We ran r²SCAN on TcMn₂B (Cmcm) and found that its maximum magnetic moment on an individual atom is 2.74 μ_B, its spontaneous magnetization is 0.00 T, its modulus of the electron spin polarization P(EF) is 0.00 % and its energy advantage of parallel spin alignment over the best alternative arrangement is -236 meV per magnetic atom.